{"formula": "trigonal Ba₃Sn₂PbO₉", "sg": "P3̄m1", "xc": "DFT (LDA)", "remark": "doubtful: it includes the strain energy of another functional's geometry", "energy of formation [eV/atom]": -2.46}
{"formula": "orthorhombic ordered Ti₀.₂₅Zr₀.₇₅", "sg": "Pmm2", "xc": "SOGGA", "energy of formation [eV/atom]": 0.04}
{"formula": "Cd3Zn2Se2Te3", "sg": "Imm2", "xc": "DFT-r2SCAN", "energy of formation [eV/atom]": -0.63}
{"formula": "rhombohedral Ge₃Si₆C", "sg": "R3m", "xc": "r²SCAN+SOC", "energy of formation [eV/atom]": 0.22}
{"formula": "rhombohedral Cs₂Na₂HgAs₂", "sg": "R3̄m", "xc": "PBEsol+SOC", "energy of formation [eV/atom]": -0.38}
{"formula": "SrZn2", "sg": "I41/amd", "xc": "DFT-PBEsol", "energy of formation [eV/atom]": -0.20}
{"formula": "vacancy-ordered double perovskite Rb₂HfCl₆", "xc": "DFT-HSE06", "energy of formation [eV/atom]": -2.13}
{"formula": "trigonal Rb₂TeO₃", "sg": "P321", "xc": "DFT-r2SCAN", "energy of formation [eV/atom]": -1.61}
{"formula": "monoclinic Ru₂Co₂Ni", "sg": "P2/m", "xc": "DFT-r2SCAN", "remark": "doubtful", "energy of formation [eV/atom]": 0.15}
{"formula": "HfZr2GeO8", "sg": "P-42m", "xc": "MACE-MPA-0 (machine-learned potential)", "energy of formation [eV/atom]": -3.15}
{"formula": "rhombohedral Cd₃MnSe₄", "sg": "R3m", "xc": "DFT (LDA)", "remark": "not the ground state", "energy of formation [eV/atom]": -0.45}
{"formula": "cubic CaMgAgY", "sg": "F4̄3m", "xc": "WC", "remark": "doubtful: it includes the strain energy of another functional's geometry", "energy of formation [eV/atom]": -0.16}
{"formula": "Ti4AgAl3", "sg": "I4/mmm", "xc": "DFT-PBEsol", "energy of formation [eV/atom]": -0.32}
{"formula": "tetragonal CuTl₃As₂Se₂", "sg": "P4̄m2", "xc": "PET-OMat-S (machine-learned potential)", "energy of formation [eV/atom]": -0.05}
{"formula": "cubic MgHfIrZn", "sg": "F4̄3m", "xc": "SevenNet-0 (machine-learned potential)", "energy of formation [eV/atom]": -0.52}
{"formula": "orthorhombic IrAl₂", "sg": "Immm", "xc": "DFT-r2SCAN", "energy of formation [eV/atom]": -0.83}
{"formula": "tetragonal GaBP₂", "sg": "P4̄m2", "xc": "DFT-HSE06", "energy of formation [eV/atom]": -0.25}
{"formula": "trigonal KCdYF₆", "sg": "P312", "xc": "optB88-vdW", "energy of formation [eV/atom]": -3.39}
{"formula": "Al5P3As2", "sg": "Imm2", "xc": "PET-MAD-S 1.6+D3(BJ) (machine-learned potential)", "energy of formation [eV/atom]": -0.66}
{"formula": "cubic Zr₄BN₃", "sg": "Pm3̄m", "xc": "MACE-MPA-0 (machine-learned potential)", "energy of formation [eV/atom]": -1.50}
{"formula": "tetragonal Sr₂Pd", "sg": "I4/mcm", "xc": "DFT-PBEsol", "energy of formation [eV/atom]": -0.38}
{"formula": "VTiSiC3", "sg": "P3m1", "xc": "RPA@PBEsol", "remark": "doubtful: it includes the strain energy of another functional's geometry", "energy of formation [eV/atom]": 0.01}
{"formula": "triclinic B₆AsP₃Sb₂", "sg": "P1", "xc": "DFT-r2SCAN", "energy of formation [eV/atom]": -0.08}
{"formula": "Cs2BaPtO4", "sg": "I-4m2", "xc": "MACE-MPA-0 (machine-learned potential)", "energy of formation [eV/atom]": -1.47}